Simulation summary

Task: estimate the r²SCAN+rVV10 result for S substituting for Te (site 4 of 4) in Sn4AsTe7 (P-3m1) (1 in 21).
Answer: substitution energy 0.1 eV

Q: What does v2-sregTM give for As_Se (site 4 of 4) in NbMoS2Se2 (Pm, monoclinic) (1 in 8)?
A: The density of states within about 0.4 eV of the Fermi level is 0.403 states/eV per atom.

Q: What does r²SCAN give for ScCuSnS3 (P21/m, monoclinic)?
A: The lattice constant a is 3.849 Å, the lattice constant b is 9.770 Å and the lattice constant c is 6.661 Å.

Q: What does r²SCAN give for v_Cl^0 (site 2 of 2) in Cs4HCl2Br (P2/m, monoclinic) (32-atom cell)?
A: The net spin moment of the cell is 1 μB and the largest spin moment on one atom is 0.018 μB.

Q: What does HSE06 give for the (11-20) facet of TiNb2N3 (P-6m2, hexagonal) (7.3 Å film)?
A: The work function is 4.0 eV.

Task: estimate the LDA result for the (10-10) facet of Ga2AlAs3 (P31m, trigonal) (12.0 Å film) (remark: doubtful: it includes the strain energy of another functional's geometry).
Answer: surface energy 0.8 J/m²

Task: estimate the HSE06 result for v_Sb^0 (site 1 of 3) in In6Ga2As5Sb3 (Cm, monoclinic) (32-atom cell, from the pure elements) (remark: doubtful: it includes the strain energy of another functional's geometry).
Answer: defect formation energy 2.4 eV

Q: What does HSE06 give for the (10-10) facet of caesium calcium iodide (CsCaI3) (R-3c, rhombohedral) (7.5 Å film)?
A: The surface energy is 0.2 J/m².

Task: estimate the r²SCAN result for the (100) surface of Zn2SnSiAs4 (I-42m) (5.7 Å film).
Answer: surface energy 0.8 J/m²

Task: estimate the PBEsol result for In_Si in wurtz-stannite Cu2FeSiS4 (1 in 4).
Answer: substitution energy 0.6 eV

Task: estimate the r²SCAN result for F_i^0 in CdSbO3 (R3, rhombohedral) (30-atom cell).
Answer: largest shift of a host atom 0.392 Å

Task: estimate the HSE06+SOC result for Fe_Cd in cadmium carbodiimide (CdCN2) (R-3m, rhombohedral) (1 in 13).
Answer: calculated gap between filled and empty levels 3.119 eV, net spin moment of the cell 3.997 μB, largest spin moment on one atom 3.634 μB and largest orbital moment on one atom, in size 0.004 μB

Q: What does PBEsol give for Cu_W in cubic tungstia (25% Cu)?
A: The calculated widest gap near the Fermi level is 1.607 eV.
Measurements on undoped WO3 (phase not stated) find a band gap of 2.8 eV (orthorhombic).

Q: What does r²SCAN+D3(BJ) give for the (11-20) facet of Pt2AgCu4 (R3m, rhombohedral) (4.0 Å film)?
A: The density of states within about 0.2 eV of the Fermi level is 0.666 states/eV per atom.

Task: estimate the HSE06 result for a neutral N vacancy (next to 1 Al, 2 Ga and 1 In) in InGa3Al2N6 (P2) (24-atom cell).
Answer: calculated widest gap near the Fermi level 2.147 eV and calculated gap between filled and empty levels 0.000 eV

Q: What does PBEsol give for Sn substituting for Al (next to 6 Al and 6 Cu) in NiCu2Al2 (R3m) (1 in 14) (remark: doubtful)?
A: The substitution energy is 1.2 eV.

Task: estimate the PBEsol+DMFT result for the (101) facet of Ba3Ni2O6 (I4/mmm, tetragonal) (3.8 Å film).
Answer: largest lasting moment of a d shell in the paramagnet 1.056 μB, largest instantaneous moment of a d shell 1.507 μB and mass enhancement of the quasiparticles 2.882

Task: estimate the WC result for the (110) facet of TiNb2C2 (C2/c, monoclinic) (17.8 Å film).
Answer: density of states within about 0.2 eV of the Fermi level 0.566 states/eV per atom

Q: What does GAM give for Ge_Sb in La3Cu3Sb4 (I-43d, cubic) (6.25% Ge)?
A: The calculated gap between filled and empty levels is 0.000 eV.

Q: What does HSE12s give for O substituting for F (2-fold site) in AgBF5 (P4/n) (5% O)?
A: The density of states within about 0.4 eV of the Fermi level is 0.263 states/eV per atom.

Task: estimate the BEEF-vdW result for Hf2V3Fe (P63/mmc, hexagonal).
Answer: density of states within about 0.4 eV of the Fermi level 1.047 states/eV per atom

Q: What does HSE06 give for PdAu8Zn6 (R-3, rhombohedral) (remark: doubtful)?
A: The density of states within about 0.4 eV of the Fermi level is 0.238 states/eV per atom.

Q: What does PBEsol give for Mo_Se^0 (next to 2 Mo and 1 W) in a sheet of WMo2Se6 (27-atom cell)?
A: The net spin moment of the cell is 2 μB and the largest spin moment on one atom is 1.492 μB.

Task: estimate the PBEsol result for Mg3Hg2STe4 (Cm, monoclinic).
Answer: volume 32 Å³ per atom

Task: estimate the r²SCAN result for the (101) facet of Hf4MoGe3 (I4/mcm, tetragonal) (4.7 Å film).
Answer: density of states within about 0.2 eV of the Fermi level 0.697 states/eV per atom

Q: What does HSE06 give for the (001) facet of NiVO4 (C2/m, monoclinic) (12.0 Å film)?
A: The largest spin moment on one atom is 1.014 μB.

Task: estimate the vdW-DF-C09 result for LaIBr (P21/m, monoclinic).
Answer: volume 35 Å³ per atom

Task: estimate the r²SCAN result for ScTiCu4Al2 (P4/mmm, tetragonal).
Answer: lattice constant a 4.283 Å and lattice constant c 6.086 Å

Task: estimate the MACE-MPA-0 (machine-learned potential) result for P_Sb (site 3 of 3) in Ga2AlAsSb2 (P2, monoclinic) (1 in 8).
Answer: substitution energy -0.4 eV

Task: estimate the r²SCAN+D4 result for the (11-20) facet of CaAg2Se2 (P-3m1, trigonal) (8.6 Å film) (remark: doubtful: it includes the strain energy of another functional's geometry).
Answer: surface energy 0.7 J/m²

Q: What does LDA give for Pb_Ba in barium zirconium oxide (BaZrO3) (Imma, orthorhombic) (1 in 8) (remark: doubtful: it includes the strain energy of another functional's geometry)?
A: The substitution energy is 4.8 eV.

Q: What does HSE03 give for the (11-20) facet of LaScP2 (R-3m, rhombohedral) (11.9 Å film) (remark: doubtful: it includes the strain energy of another functional's geometry)?
A: The surface energy is 1.3 J/m².